First-principles data

rhombohedral ZrHfNO [R3m] by MACE-MPA-0 (machine-learned potential) (remark: without LO-TO splitting) → highest zone-center phonon 502 cm⁻¹
ZrTiSe2Te2, sheet, +0.75% biaxial strain in its plane by r2SCAN (remark: without LO-TO splitting) → highest zone-center phonon 274 cm⁻¹